Computed values

According to DFT (r2SCAN), Pr2HfN2S2 (space group I4/mmm, no. 139) has a net magnetic moment of 0.6 μB per atom.